Computed values

the formation of GeCl3SiClF2 from GeCl4 and SiF2 via gas-phase insertion was studied in ωB97X-D3(BJ), where its Hirshfeld charge on the Ge in the product equals 0.33 e and its Hirshfeld charge on the Si in the product equals 0.43 e.